Computed values

Compound  Space group  System  Method  Remark  Result
beta-silicon carbide  -  Sr_Si defect, with the pure elements as reservoirs  HSE06 hybrid DFT  not checked against measurements  E_f(q = -2, EF = E_VBM) 11.76 eV
tetragonal (P42/nmc) HfO2 with Al on 18.8% of the cation sites and compensating vacancies on 4.69% of the O sites  -  stress-free, one quasi-random Hf26Al6O61 cell  r2SCAN meta-GGA  not checked against measurements; the tetragonal cell is distorted, and is tetragonal only on average  min(apc, bpc, cpc) 4.990 Å; intermediate axis length of the pseudocubic unit cell 5.049 Å; longest pseudocubic lattice parameter 5.160 Å
a-Si₃N₄ with an areal density of 4.3 per nm² for NH₂ and 4.3 per nm² for NH  -  reaction N-H* + Hf(NMe2)4 → N-Hf(NMe2)3* + HNMe2 (Hf(NMe2)4 = tetrakis(dimethylamido)hafnium) at a full inhibitor layer of HCOOH (bound by HCOOH + NH2* → CHO2* + NH3; 4.3 per nm²), 1.16 nm² cell  r2SCAN+rVV10  an unconfirmed saddle; one patch of a glass that a learned potential made; the slab has a lower form  reacting H-N distance at the transition state (shorter of two) 1.22 Å; longer reacting H-N distance at the transition state 1.43 Å; reacting Hf-N distance at the transition state (shorter of two) 2.18 Å; longer reacting Hf-N distance at the transition state 2.62 Å
substitutional Ag at the Ni site 0.2 Å below the Al/Ni-terminated NiAl(110) surface  -  -  RPBE on rescaled rev-vdW-DF2 geometries  the same calculation in rev-vdW-DF2 missed its lab check on pure metals  ΔE for host + Ag(s) → host with Ag replacing one Ni + Ni(s, ferromagnetic) 0.46 eV; impurity segregation energy, E(this site) − E(same site type 4.2 Å deep) -1.26 eV
CH₃C(CH)(CH₃)NH₂/Ir(111) adsorption system  -  -  optB88-vdW//rev-vdW-DF2  the same calculation in rev-vdW-DF2 missed its lab check  formation energy relative to CH₄(g), NH₃(g) and H₂(g) 1.59 eV
Al(CH₂CHCH₂)(CH₃)₂ adsorbed on the Al/Ir-terminated IrAl(110) surface  -  -  RPBE//rev-vdW-DF2  the same calculation in rev-vdW-DF2 missed its lab check on binding energies; some starts fell apart, so it may be short-lived  adsorption free energy in the harmonic approximation at 200 °C and 10 Pa 0.26 eV; adsorption free energy in the harmonic approximation at 300 °C and 10 Pa 0.58 eV; adsorption free energy in the harmonic approximation at 400 °C and 10 Pa 0.90 eV
polar orthorhombic (Pca21) HfO2 with Ca on 3.12% of the cation sites and compensating vacancies on 1.56% of the O sites  -  (111) film at 0% biaxial strain, one quasi-random Hf31CaO63 cell  r2SCAN meta-GGA  not checked against measurements  mean static dielectric constant at fixed strain 21.6; through-thickness static dielectric constant at fixed strain 21.9; ⟨ε∞⟩ 4.65; κ along the long axis a (static, fixed strain) 19.2; constant-strain static dielectric constant, b-axis component 23.0; static relative permittivity εr along the polar c-axis at constant strain 22.5
reaction Ni(dmap)* → Ni* + dmap* on Ni-terminated δ-Ni2Si(100) (axes b < a < c)  -  dmap: 1-dimethylamino-2-propoxide  r2SCAN+rVV10//rev-vdW-DF2  the same calculation in rev-vdW-DF2 missed its lab check  barrier height from the adsorbed reactant to the transition state 1.31 eV
an adlayer of CHC on Mo(111)  -  1.2 nm² cell  optB88-vdW//rev-vdW-DF2  lies above a mixture of thinner and denser layers in rev-vdW-DF2  integral formation energy per adsorbate at 11.6 nm⁻², CH₄(g)/H₂(g) references 2.69 eV
SiMe3Cl adsorbed on Ge(100)-(2×1), with one H on each dimer atom  -  coverage 0.78 per nm², intact  RPBE-D3//r2SCAN+rVV10  not checked against measurements  adsorption energy, defined as E(adsorbate/surface) − E(surface) − E(free adsorbate) -0.32 eV
aqueous cleavage of the Ge-Ge bond of Ge(OGeH3)3-GeH3 (a cluster model of germanium under its native oxide) by water  -  3 further explicit waters, in pure water, associative path  LC-ωPBE-D3(BJ)/SMD//B3LYP-D4  this method missed its lab check; ωB97M-V's barriers for Ge and SiGe are far above those from measured etch rates  ΔG‡ at 25 °C (maximum rise in G from the reactants or any prior minimum) 167.8 kJ mol⁻¹; log10(k_Eyring/s⁻¹) per bond at 25 °C in pure water -16.6
CH₃OH + F → CH₃O + HF reaction with all species adsorbed on W(110)  -  -  r2SCAN+rVV10//rev-vdW-DF2  not checked against measurements  energy change of the surface reaction, each species adsorbed on its own 0.14 eV
(111)-oriented bixbyite In₂O₃ with a hydroxylated surface (bridging OH: 3.4 nm⁻²)  -  band of the bend of OH bonded to two In (one mode per cell) at the reacting site before the step O-H* + MoO2Cl2 → O-MoO2Cl* + HCl, 1.8 nm² cell  rev-vdW-DF2  such values missed their lab check in r2SCAN+rVV10  ω_harm 744 cm⁻¹
monoclinic (P21/c) ZrO2 with Pb on 3.12% of the cation sites and compensating vacancies on 1.56% of the O sites  -  stress-free, one quasi-random Zr31PbO63 cell  r2SCAN+rVV10  -  ECN of Pb 5.6; average first-shell bond length of Pb 2.402 Å; ECN of Zr 6.7; average first-shell bond length of Zr 2.140 Å; ECN of O 3.4; average first-shell bond length of O 2.143 Å
In_Sn defect in a free-standing 1T-SnS₂ monolayer  -  -  HSE06 hybrid DFT  such sites, shapes and spins missed their lab check  μ_spin, net, at charge +2 1 μ_B; d_min(In–S) in charge state +2 2.47 Å; net Bader charge of In in the +2 charge state 1.35 e; μ_spin, net, at charge +1 0.0 μ_B; d_min(In–S) in charge state +1 2.54 Å; net Bader charge of In in the +1 charge state 1.43 e
gaseous Cu(NH2)2  -  name: diamidocopper  binary-encounter-Bethe (BEB) theory on Hartree-Fock orbitals with an ωB97M-V threshold  not checked against measurements; its ionization threshold is unsure; Hartree-Fock's electronic state may differ from DFT's  total electron impact ionisation cross-section at 10 eV 0.343 Å²; total electron impact ionisation cross-section at 12 eV 0.859 Å²; total electron impact ionisation cross-section at 15 eV 1.72 Å²; total electron impact ionisation cross-section at 20 eV 3.28 Å²; total electron impact ionisation cross-section at 30 eV 5.60 Å²; total electron impact ionisation cross-section at 50 eV 7.71 Å²
α-quartz silicon dioxide  -  (N_O + B_Si) complex, charge 0, spin 1, about C1 symmetry, nucleus: N with 1 B at 1.63 Å and 1 Si at 1.78 Å, part of the defect and with the most spin  DD-PBE0 on HSE06 geometries  the ground state is unsure; HSE06, which gave the structure, may spread the hole too far  isotropic hyperfine parameter A_iso of ¹⁴N 30.3 MHz; axial part b of the ¹⁴N hyperfine interaction (A∥ = a_iso + 2b) -22.4 MHz; ¹⁴N nuclear quadrupole coupling constant -4.47 MHz; Voronoi spin population of the atom 1.806 electrons
gas-phase reaction Al(CH3CH(CH3)O)(CH3)2 + Si(OH)(CH3)(OSiH3)2 → Al(OSi(CH3)(OSiH3)2)(CH3CH(CH3)O)(CH3) + CH4  -  second reactant: a molecular model of a silanol beside a methyl; surface modeled: a low-k organosilicate  ωB97M-V//ωB97X-D3(BJ)  not checked against measurements  enthalpy of activation at 298 K (singlet pathway, from separated reactants) -44.1 kJ mol⁻¹
monoclinic TaS3  P21/m  r2SCAN structure, axes b < a < c  r2SCAN + Boltzmann transport with a constant mean free path  not checked against measurements; without dispersion, so weakly bound layers or chains may lie too far apart  [ρ(B) − ρ(0)]/ρ(0) (orbital, B ⊥ J, mean of three axes, Bλ = 100 T nm) 2.3 %; [ρ(B) − ρ(0)]/ρ(0) (orbital, B ⊥ J, mean of three axes, Bλ = 1000 T nm) 150 %; relative resistivity change from orbital motion in a longitudinal magnetic field, averaged over three axes at Bℓ = 100 T nm 0.68 %; relative resistivity change from orbital motion in a longitudinal magnetic field, averaged over three axes at Bℓ = 1000 T nm 25 %
gas-phase dissociative electron attachment e⁻ + ZrCl2(NMe2)2 → ZrCl(NMe2)2 + Cl⁻  -  -  PBE0-D3(BJ)//ωB97X-D3(BJ)  not checked against measurements  thermochemical threshold at 0 K 1.63 eV
a-InGaZnO₄ model prepared by cooling at 3 K/ps  -  O atom (bonded to 1 In, 1 Ga and 1 Zn; to 2 In, 1 Ga and 1 Zn without the defect; 3.58 Å from the defect) at an O vacancy (charge +2; the missing O was bonded to 1 In, 1 Ga and 1 Zn; nearest metals Zn at 2.3 Å, Zn at 2.8 Å, Ga at 3.0 Å, Ga at 3.0 Å and In at 3.2 Å)  r2SCAN meta-GGA  such values missed their lab check; a learned potential made the glass  NQCC C_Q for ¹⁷O 3.65 MHz; ηQ 0.25
gaseous MgEtCl  -  name: chloro(ethyl)magnesium  binary-encounter-Bethe (BEB) theory on Hartree-Fock orbitals with an ωB97M-V threshold  not checked against measurements  total electron impact ionisation cross-section at 10 eV 0.131 Å²; total electron impact ionisation cross-section at 12 eV 0.547 Å²; total electron impact ionisation cross-section at 15 eV 2.10 Å²; total electron impact ionisation cross-section at 20 eV 5.04 Å²; total electron impact ionisation cross-section at 30 eV 8.73 Å²; total electron impact ionisation cross-section at 50 eV 11.4 Å²
cubic gallium(III) phosphide  -  Cuᵢ defect, in the lowest form on its migration path  HSE06 hybrid DFT  not checked against measurements  defect relaxation volume in charge state +1 at EF = E_VBM 9.3 Å^3; Ω_rel for q = +1 with EF at the conduction-band minimum 6.0 Å^3
zincite (zinc(II) oxide)  -  Oᵢ defect, charge +1, spin 1/2, about C1 symmetry, nucleus: O with 4 Zn at 1.93 to 1.99 Å, 2.7 Å from the atom with the most spin  PBEsol on HSE06 geometries  -  isotropic hyperfine parameter a for ¹⁷O -3.26 MHz; oxygen-17 anisotropic hyperfine constant b, defined by A∥ = a + 2b -4.02 MHz; ¹⁷O nuclear quadrupole coupling e²Qq/h -1.11 MHz; Voronoi spin population of the atom 0.023 electrons